* clean α-Al$_2$O$_3$(0001) surface, surface Al atom (bonded to H and 3 O; 0.3 Å above the adsorbate-free surface's top heavy atom) beside intact adsorbed trisilylamine, coverage 0.73 per nm²: PBEsol ΔSCF on r2SCAN+rVV10 geometries (remark: its lab check passed, but had no case like this; at best metastable, as a reacted form is lower) ΔBE(Al 2p3/2) vs. the substrate peak -0.32 eV